First-principles data

Cl at the Σ19 (331)[1-10] symmetric tilt grain boundary in fcc Cu, substituting for Cu on the boundary plane, one solute atom per 1.11 nm² by DFT-r2SCAN (remark: this method missed its lab check) → segregation energy from a substitutional site in bulk Cu (negative if bound) -1.02 eV
cobalt at the coincidence-lattice interface of copper (111) with the titanium-terminated (111) face of TiN, solute coverage 1 atom per 0.66 nm², 4:3 coincidence cell, 30° rotation, TiN strained -2.4% and -2.4% by DFT-r2SCAN (remark: not checked against measurements; an idealized interface, with no sites tried inside the TiN) → segregation energy from a substitutional site in bulk Cu (negative if bound) (most stable site) -0.21 eV
V segregant at the coincidence interface between Cu(111) and β-Si3N4(0001), lowest-energy interstitial site, 1 solute per 0.50 nm², 9:1 surface-cell coincidence, twist 0°, Si3N4 strain -0.3% and -0.3% by DFT-r2SCAN (remark: not checked against measurements; an idealized interface, with no sites tried inside the Si3N4) → segregation energy from a substitutional site in bulk Cu (negative if bound) -0.47 eV
Cl segregant at the N-terminated Cu(111)/WC-type TaN(0001) coincidence interface, solute coverage 1 atom per 0.66 nm², 4:3 coincidence cell, 30° rotation, TaN strained -0.6% and -0.6% by RPBE (remark: not checked against measurements; an idealized interface, with no sites tried inside the TaN) → segregation energy from a substitutional site in bulk Cu (negative if bound) (most stable site) -0.42 eV
Pt at the coincidence interface of Cu(111) with Ru(0001), one solute atom per 0.72 nm², matched at 13:12 surface cells, rotated by 16.1°, Ru strained by -2.7% and -2.7% by DFT-PBEsol (remark: not checked against measurements; an idealized interface, with no sites tried inside the Ru) → segregation energy from a substitutional site in bulk Cu (negative if bound) (most stable site) 0.04 eV
Cl-segregated Cu(111)/3C-SiC(-1-1-1) coincidence interface, C-terminated, solute coverage 1 atom per 0.72 nm², 13:9 coincidence cell, 13.9° rotation, SiC strained -1.4% and -1.4% by DFT-PBEsol (remark: not checked against measurements; an idealized interface, with no sites tried inside the SiC) → segregation energy from a substitutional site in bulk Cu (negative if bound) (most stable site) -0.75 eV
Zn-doped Cu(111)/bilayer graphene coincidence interface, one solute atom per 0.66 nm², matched at 12:13 surface cells, rotated by 16.1°, graphene strained by -1.5% and -1.5% by r2SCAN+rVV10 (remark: not checked against measurements; an idealized interface, with no sites tried inside the graphene) → segregation energy from a substitutional site in bulk Cu (negative if bound) (most stable site) -0.19 eV
Ru at the coincidence interface of Cu(111) with O-terminated α-quartz SiO2(0001), one solute atom per 0.66 nm², matched at 4:1 surface cells, rotated by 0°, SiO2 strained by 2.8% and 2.8% by DFT-PBEsol (remark: not checked against measurements; an idealized interface, with no sites tried inside the SiO2) → segregation energy from a substitutional site in bulk Cu (negative if bound) (most stable site) -0.09 eV
Ag at the coincidence interface of Cu(111) with bcc Ta(110), substituting on the most compressed Cu site, one solute atom per 0.78 nm², matched at 14:10 surface cells, rotated by 10.2°, Ta strained by 3.1% and -2.7% by DFT-r2SCAN (remark: not checked against measurements; an idealized interface, with no sites tried inside the Ta) → segregation energy from a substitutional site in bulk Cu (negative if bound) 0.10 eV
Cl at the Cu(111)/Al-terminated wurtzite AlN(0001) coincidence interface, solute coverage 1 atom per 0.72 nm², 13:9 coincidence cell, 13.9° rotation, AlN strained -2.2% and -2.2% by DFT-PBEsol (remark: not checked against measurements; an idealized interface, with no sites tried inside the AlN) → segregation energy from a substitutional site in bulk Cu (negative if bound) (most stable site) -1.59 eV